First-principles data

In2ZnRh3 (P4/mmm, tetragonal); r2SCAN meta-GGA; L* (CIELAB colour): 78; a*: 0.00; b*: 3; CIELAB chroma C*: 3
In6Pt3Ca (P21/m, monoclinic); r2SCAN meta-GGA; mean atoms-in-molecules (AIM) basin volume for Ca: 14.0 Å³; mean atoms-in-molecules (AIM) basin volume for Pt: 26.3 Å³; mean atoms-in-molecules (AIM) basin volume for In: 21.1 Å³
C12H10Cl3NO3S (P21/m); r2SCAN+rVV10; S NQCC (absolute value): 2.39 MHz; highest nuclear quadrupole resonance frequency of sulfur: 1.20 MHz
FeCoLiO4 (Imma, orthorhombic); r2SCAN+U; E_f: -1.52 eV per atom
elpasolite YbNaCs2Cl6; r2SCAN+rVV10 shifted to the HSE06 gap; refractive index extrapolated to infinite wavelength: 1.62; electronic part of the relative permittivity (εel): 2.64; RI at 589 nm: 1.64; Abbe value: 42; direct absorption edge (α = 1 μm⁻¹): 3.73 eV; calculated excess of the optical onset over the energy gap: 0.03 eV
ZnReTi2 (P4/mmm, tetragonal); r2SCAN meta-GGA; electric field gradient Vzz at Ti: 0.42 ×10²¹ V/m²; Ti quadrupolar asymmetry parameter ηQ: 0.00; Ti NQCC (absolute value): 2.53 MHz; highest nuclear quadrupole resonance frequency of titanium: 0.542 MHz; electric field gradient Vzz at Re: 14.7 ×10²¹ V/m²; Re quadrupolar asymmetry parameter ηQ: 0.00
Pt2La5Si2 (Cmce, orthorhombic); r2SCAN meta-GGA; μ0M: 0.024 T; electron spin polarisation at εF: 4 %
Al2Au5Cu2 (P1, triclinic); r2SCAN meta-GGA; ρλ along the worst axis: 17.8 ×10⁻¹⁶ Ω m²